Simulation summary

## In₂YBa (P4/mmm), (110) facet, thickness t = 11.0 Å
HSE06 results
computed band gap: 0.00 eV

## SnGe (P-1), Al substituting for Sn (site 2 of 3), 1 in 12
PBEsol results
substitution energy: 0.26 eV

## BaMgO2 (P3121)
SevenNet-0 (machine-learned potential) results
energy of formation: -2.59 eV/atom

## Pt₄Ag₃ (I4/mmm)
EAM (force field) results
volume: 15.7 Å³/atom